| crystal | case | theory | remark | result |
|---|---|---|---|---|
| hydroxylated (101) surface of α-cristobalite SiO$_2$ with 4.9 single silanol groups nm⁻² | etch step (*CH2)(*O)2SiF + HF(g) + H2O(g) → (*O)2SiF2 + *CH3 + H2O(g) (HF breaking the Si-C back bond, with H2O as the proton's relay; CH2 in place of one of the site's O neighbours), 1.63 nm^2 surface supercell | r2SCAN+rVV10 | not checked against measurements | co-adsorption energy of both molecules before reaction (negative if bound) -1.31 eV; E$_{rxn}$, isolated reactants to isolated products -0.57 eV; reaction energy ΔE = E(separated products) − E(separated reactants), best site found -0.65 eV; ΔE from separated reactants to adsorbed products, prior to desorption -1.16 eV; desorption energy of the product molecule 0.59 eV |
| Si(111) with a full layer of H, one on each top Si atom | etch step (*Si)SiBr3 + HF(g) + H2O(g) → *SiH + H2O(g) + SiBr3F(g) (HF breaking the last Si-Si back bond, with H2O as the proton's relay), 1.15 nm^2 surface supercell | RPBE//r2SCAN+rVV10 | not checked against measurements | co-adsorption energy of both molecules before reaction (negative if bound) -0.30 eV; E$_{rxn}$, isolated reactants to isolated products -1.45 eV; ΔE from separated reactants to adsorbed products, prior to desorption -1.25 eV; desorption energy of the two gaseous products together -0.20 eV |